Within PET-MAD-S 1.6 (machine-learned potential), a neutral Se vacancy (site 2 of 4) in NbW3Se8 (Pmm2) (24-atom cell, from the pure elements) (remark: doubtful: it includes the strain energy of another functional's geometry) is found to have an energy of formation of 2.76 eV.
Within DFT-LDA, the neutral point defect V_Cd in Cd3ZnS4 (P-43m, cubic) (32-atom cell, chemical potentials of the pure elements) (remark: doubtful: it includes the strain energy of another functional's geometry) is found to have an energy of formation of 4.28 eV.
The neutral point defect V_Sb (next to 4 In) in In2GaSb3 (P3m1, trigonal) (24-atom cell, chemical potentials of the pure elements) was studied in GGA-PBEsol, where its energy of formation equals 2.04 eV.
The neutral point defect V_O in anatase TiO2 (in the oxygen-rich limit, using a cell of 30 atoms) was studied in DFT-LDA (remark: doubtful: it includes the strain energy of another functional's geometry), where its energy of formation equals 5.28 eV.
Within r²SCAN, the neutral point defect V_Cu (next to 12 Cu) in Cu3Ge (P-6m2, hexagonal) (in the copper-rich limit, using a cell of 36 atoms) (remark: doubtful: it includes the strain energy of another functional's geometry) is found to have an energy of formation of 1.23 eV.
Within GGA-PBEsol, a neutral Bi vacancy (site 2 of 2) in a sheet of GeBi2Te4 (under +1% of biaxial strain in its plane, 28-atom cell, from the pure elements) is found to have an energy of formation of 2.15 eV.
A neutral Au-on-Ag antisite in AuAg (R-3m) (32-atom cell, Au-rich) was studied in GGA-PBE, where its energy of formation equals -0.09 eV.
Within GGA-PBEsol, a neutral Cu interstitial in SiGe (Cm) (30-atom cell, Si-rich) is found to have an energy of formation of 1.46 eV.
Within revPBE, the neutral point defect V_Zr (4-fold site) in Zr3GeO8 (I-42m, tetragonal) (24-atom cell, chemical potentials of the pure elements) is found to have an energy of formation of 15.66 eV.
Within SevenNet-0 (machine-learned potential), a neutral Ga vacancy (site 2 of 3) in Y2CoGa8 (P4/mmm) (33-atom cell, from the pure elements) is found to have an energy of formation of 0.79 eV.
A neutral N vacancy (site 3 of 4) in WMoN2 (P3m1) (32-atom cell, from the pure elements) was studied in GGA-PBEsol (remark: doubtful: it includes the strain energy of another functional's geometry), where its energy of formation equals 2.19 eV.
Within PBEsol+D3, a neutral O vacancy (next to 4 Al) in Al4SiO8 (C2/m) (26-atom cell, from the pure elements) is found to have an energy of formation of 7.10 eV.